First-principles data

Crystal & Symmetry & Theory & Reflectivity (450 nm) [%] & Reflectivity (550 nm) [%] & Reflectivity (633 nm) [%] & Reflectivity (650 nm) [%] \\
\hline
tetragonal AlMg$_{2}$Pt$_{4}$Si$_{3}$ & P$\bar{4}$m2 & r2SCAN & 50 & 54 & 54 & 56 \\
monoclinic BaLa$_{5}$S$_{6}$ & C2/m & r2SCAN+rVV10 & 16 & 18 & 40 & 48 \\
hexagonal Bi$_{4}$GaIn$_{6}$ & P$\bar{6}$m2 & r2SCAN+rVV10 & 78 & 73 & 76 & 77 \\
Am2CrGa6 & Fm-3m & r2SCAN & 49 & 56 & 56 & 56 \\
trigonal La$_{2}$O$_{3}$Y & P$\bar{3}$m1 & r2SCAN & 44 & 74 & 75 & 75 \\
hexagonal Au$_{2}$La$_{3}$Sb$_{3}$ & P6$_{3}$/mmc & r2SCAN+rVV10 & 44 & 45 & 49 & 50 \\
tetragonal CoIr$_{4}$V$_{4}$ & I4/mmm & r2SCAN & 65 & 66 & 63 & 63 \\
rhombohedral MgPt$_{8}$Sr$_{3}$ & R3m & r2SCAN & 53 & 58 & 61 & 61 \\
tetragonal Al$_{4}$Cu$_{3}$La$_{2}$Pd & P$\bar{4}$m2 & r2SCAN & 52 & 51 & 58 & 60 \\
hexagonal BaIn$_{9}$Ir$_{2}$ & P6/mmm & r2SCAN & 60 & 62 & 62 & 63 \\
Mo2CrSi & P42/mmc & r2SCAN & 55 & 61 & 59 & 59 \\
ScMgRu & Cmcm & r2SCAN & 49 & 49 & 52 & 52 \\
orthorhombic Cu$_{3}$GaZn$_{3}$ & Cmmm & r2SCAN & 54 & 66 & 76 & 79 \\
orthorhombic Ga$_{8}$Pd$_{2}$Pt$_{3}$ & Cmmm & r2SCAN & 50 & 57 & 63 & 64 \\
Zr5Ni & Cm & r2SCAN & 55 & 58 & 60 & 61 \\
rhombohedral Se$_{3}$SiTe$_{3}$Y$_{8}$ & R$\bar{3}$m & r2SCAN+rVV10 & 26 & 32 & 40 & 40 \\
tetragonal HSiTa$_{2}$ & I4/mcm & r2SCAN & 49 & 50 & 48 & 48 \\
triclinic Ir$_{4}$Rh$_{5}$W & P1 & r2SCAN & 72 & 74 & 75 & 75 \\
monoclinic CuGe$_{2}$Y & P2$_{1}$/m & r2SCAN & 56 & 56 & 57 & 57 \\
monoclinic AsCaN & P2$_{1}$/m & r2SCAN & 32 & 40 & 37 & 37 \\
monoclinic Ca$_{2}$Ga$_{3}$MgPt$_{2}$ & Cm & r2SCAN & 50 & 49 & 58 & 61 \\
rhombohedral AlTa$_{2}$V$_{3}$ & R$\bar{3}$m & r2SCAN & 55 & 59 & 59 & 59 \\
tetragonal CaLa$_{3}$Zn$_{4}$ & P4/mmm & r2SCAN & 65 & 62 & 60 & 60 \\
tetragonal AuBaMgSn$_{2}$ & I$\bar{4}$m2 & r2SCAN & 49 & 50 & 45 & 44 \\